According to HSE06, P on Ge's site next to Y on Ge's site in alpha-quartz GeO2 (P3121) (charge +1, spin 1/2, about C1 symmetry, nucleus: P with 4 O at 1.49 to 1.56 Å, part of the defect, 3.65 Å from the atom with the most spin) (remark: a lower, rearranged state exists; the isotropic part lacks core polarization) has a ³¹P A-tensor principal component of least magnitude of 0.66 MHz, a ³¹P A-tensor principal component of second-largest magnitude of -1.12 MHz and a ³¹P A-tensor principal component of greatest magnitude of -1.16 MHz.